Mo (molybdenum) (#229), ordered alloy with beryllium at a site fraction x = 1/16 on the molybdenum sublattice, charge-neutral Mo$_{15}$Be cell with Pm-3m symmetry by r2SCAN -> lattice constant a$_{avg}$ expressed for the parent unit cell 3.130 Å
GaAs (gallium monoarsenide) (#216), ordered alloy with nitrogen at a site fraction x = 1/8 on the arsenic sublattice, modeled as electrically neutral Ga$_{8}$As$_{7}$N in a F$\bar{4}$3m cell by r2SCAN -> lattice constant a$_{avg}$ expressed for the parent unit cell 5.532 Å
Ge (Fd-3m), ordered alloy with S on 1 of 16 Ge sites, neutral Ge15S cell of symmetry R3m by RPBE -> lattice constant a$_{avg}$ expressed for the parent unit cell 5.853 Å
Ru (elemental ruthenium) (#194), ordered alloy with manganese at a site fraction x = 1/16 on the ruthenium sublattice, modeled as electrically neutral Ru$_{15}$Mn in a P$\bar{6}$m2 cell by PBEsol -> lattice constant a$_{avg}$ expressed for the parent unit cell 2.681 Å, mean c lattice constant per host cell 4.234 Å
W (wolfram) (#229), ordered alloy with gallium at a site fraction x = 1/16 on the tungsten sublattice, charge-neutral W$_{15}$Ga cell with Pm-3m symmetry by r2SCAN -> lattice constant a$_{avg}$ expressed for the parent unit cell 3.161 Å